Simulation summary

r2SCAN gives CuCa2O2F2 [I4/mmm, No. 139] a N(E) within ~0.2 eV of E_F of 0.105 states/eV per atom.
LDA gives NbCrN [P4/nmm] (+2% uniaxial strain along [001]) a N(E) within ~0.2 eV of E_F of 0.361 states/eV per atom, a total energy per atom referenced to zero strain of 6.437 meV/atom and a stress along the uniaxial loading direction (positive for tension) of 9.682 GPa.
r2SCAN gives PtSrGe3 [I4mm, No. 107] a N(E) within ~0.2 eV of E_F of 0.320 states/eV per atom.
AM05 predicts that RhFeBaP2 [I-4m2, No. 119] has a N(E) within ~0.2 eV of E_F of 0.455 states/eV per atom.
optB88-vdW predicts that Fe2Nb [I4/mmm, No. 139] has a N(E) within ~0.2 eV of E_F of 0.679 states/eV per atom, a ⟨v_F⟩ of 4.071 10⁵ m/s, a spin polarisation of the electronic states near the Fermi level of -5.14 % and a highest spin moment of any atom of 2.000 Bohr magnetons.
LAK gives beta-MoB [Cmcm, No. 63] a N(E) within ~0.2 eV of E_F of 0.428 states/eV per atom and a ⟨v_F⟩ of 6.011 10⁵ m/s.
PBEsol gives IrBaGe2 [R-3m, No. 166] a N(E) within ~0.2 eV of E_F of 0.610 states/eV per atom, a ⟨v_F⟩ of 4.116 10⁵ m/s, a G_Hill of 34.23 GPa, a VRH Young's modulus of 90.55 GPa, an elastic modulus C11 of 163.5 GPa and an elastic modulus C12 of 82.05 GPa.
HSEsol+SOC gives RhPdAs [F-43m] (on the lattice of RhNiAs) a N(E) within ~0.2 eV of E_F of 0.332 states/eV per atom and a ⟨v_F⟩ of 6.470 10⁵ m/s.
PBEsol predicts that Al2W3TaTi4 [P4mm, No. 99] has a N(E) within ~0.2 eV of E_F of 0.758 states/eV per atom, a G_Hill of 66.72 GPa, a VRH Young's modulus of 176.6 GPa, an elastic modulus C11 of 250.7 GPa, an elastic modulus C12 of 141.7 GPa and an elastic modulus C13 of 119.7 GPa.
HSE06 gives IrCu3 [I4/mmm, No. 139] a N(E) within ~0.2 eV of E_F of 0.244 states/eV per atom, a ⟨v_F⟩ of 3.074 10⁵ m/s, a G_Hill of 55.94 GPa, a VRH Young's modulus of 152.4 GPa, an elastic modulus C11 of 215.2 GPa and an elastic modulus C12 of 172.9 GPa.
HSE06 gives RuZn3 [P63/mmc, No. 194] a N(E) within ~0.2 eV of E_F of 0.323 states/eV per atom.
PBEsol gives Mo2Ta2GeSi [P4mm, No. 99] a N(E) within ~0.2 eV of E_F of 0.735 states/eV per atom, a Drude plasma energy ħω_p averaged over directions of 4.460 eV, an ab-plane unscreened plasma frequency of 5.110 eV, a Drude ħω_p (c-axis component) of 2.729 eV, an orientation-averaged ρλ product of 11.11 10⁻¹⁶ Ω m² and an ab-plane ρ × λ of 8.833 10⁻¹⁶ Ω m².
LDA gives B2 GaRh a N(E) within ~0.2 eV of E_F of 0.425 states/eV per atom and a ⟨v_F⟩ of 4.684 10⁵ m/s.
vdW-DF2 predicts that MgSi2 [R-3m] has a N(E) within ~0.2 eV of E_F of 0.274 states/eV per atom and a ⟨v_F⟩ of 7.562 10⁵ m/s.
mBEEF predicts that Ti3N [R-3c, No. 167] has a N(E) within ~0.2 eV of E_F of 0.729 states/eV per atom.
HSE06 predicts that Pd3ScAl2 [P4/mmm, No. 123] has a N(E) within ~0.2 eV of E_F of 0.375 states/eV per atom.
PBEsol+SOC predicts that Cu3Ti2Hf [P-3m1, No. 164] (using the HfTi2Zn3 cell parameters) has a N(E) within ~0.2 eV of E_F of 0.891 states/eV per atom, a highest spin moment of any atom of 0.743 Bohr magnetons and a highest atom-resolved orbital moment m_L in absolute value of 0.017 Bohr magnetons.
r2SCAN gives MgCo3C [Pm-3m, No. 221] (using the Co3ZnC cell parameters) a N(E) within ~0.2 eV of E_F of 1.087 states/eV per atom and a spin polarisation of the electronic states near the Fermi level of -72.82 %.
PBEsol predicts that GaRuGe [F-43m, No. 216] has a N(E) within ~0.2 eV of E_F of 0.568 states/eV per atom, a ⟨v_F⟩ of 6.958 10⁵ m/s, a G_Hill of 20.62 GPa, a VRH Young's modulus of 58.98 GPa, an elastic modulus C11 of 160.6 GPa and an elastic modulus C12 of 131.3 GPa.
HSE06 gives MgScPt [Cmcm] (-4.5% biaxial strain in the (001) plane) a N(E) within ~0.2 eV of E_F of 0.475 states/eV per atom, a total energy per atom referenced to zero strain of 46.19 meV/atom and an average in-plane stress (tensile positive) of -8.826 GPa.
HSE12s gives AlPtW6 [Pm-3, No. 200] a N(E) within ~0.2 eV of E_F of 0.285 states/eV per atom.
PBEsol predicts that TaLaAsO [P4/nmm, No. 129] has a N(E) within ~0.2 eV of E_F of 0.461 states/eV per atom, a G_Hill of 44.06 GPa, a VRH Young's modulus of 116.1 GPa, an elastic modulus C11 of 157.2 GPa, an elastic modulus C12 of 131.9 GPa and an elastic modulus C13 of 66.15 GPa.
LDA predicts that Cu2SrBa [P4/mmm, No. 123] (using the BaSrZn2 cell parameters) has a N(E) within ~0.2 eV of E_F of 0.762 states/eV per atom and a ⟨v_F⟩ of 4.536 10⁵ m/s.
LDA predicts that stannite Cu2MnSnSe4 [I-42m] (+2% biaxial strain in the (001) plane) has a N(E) within ~0.2 eV of E_F of 0.121 states/eV per atom, a spin polarisation of the electronic states near the Fermi level of 20.45 % and a highest spin moment of any atom of 4.585 Bohr magnetons.
r2SCAN gives Be5Ti [P6/mmm] a N(E) within ~0.2 eV of E_F of 0.300 states/eV per atom, a Drude plasma energy ħω_p averaged over directions of 3.367 eV, an ab-plane unscreened plasma frequency of 3.421 eV, a Drude ħω_p (c-axis component) of 3.256 eV, an orientation-averaged ρλ product of 17.20 10⁻¹⁶ Ω m² and an ab-plane ρ × λ of 15.38 10⁻¹⁶ Ω m².
N12 gives MgHfZn [P4/nmm] a N(E) within ~0.2 eV of E_F of 0.589 states/eV per atom, a G_Hill of 41.91 GPa, a VRH Young's modulus of 106.0 GPa, an elastic modulus C11 of 117.8 GPa, an elastic modulus C12 of 37.15 GPa and an elastic modulus C13 of 67.56 GPa.
LDA (VWN) predicts that PtRhHfSi [I-4m2, No. 119] (using the HfRhPtAl cell parameters) has a N(E) within ~0.2 eV of E_F of 0.943 states/eV per atom and a ⟨v_F⟩ of 2.293 10⁵ m/s.
r2SCAN+SOC predicts that NiTe [R3m, No. 160] has a N(E) within ~0.2 eV of E_F of 0.545 states/eV per atom.
LDA gives NiMoGe [P-6m2, No. 187] a N(E) within ~0.2 eV of E_F of 1.067 states/eV per atom and a ⟨v_F⟩ of 2.464 10⁵ m/s.
r2SCAN+SOC gives VNbWC3 [I4mm] (+1.5% uniaxial strain along [100]) a N(E) within ~0.2 eV of E_F of 0.463 states/eV per atom, a total energy per atom referenced to zero strain of 3.309 meV/atom and a stress along the uniaxial loading direction (positive for tension) of 6.895 GPa.
PBEsol predicts that NiW2Ta3 [P4/mmm, No. 123] has a N(E) within ~0.2 eV of E_F of 1.048 states/eV per atom, a G_Hill of 72.48 GPa, a VRH Young's modulus of 197.9 GPa, an elastic modulus C11 of 349.3 GPa, an elastic modulus C12 of 224.6 GPa and an elastic modulus C13 of 172.8 GPa.
PBEsol gives ZrHfLa2Ge2 [Immm, No. 71] a N(E) within ~0.2 eV of E_F of 1.321 states/eV per atom.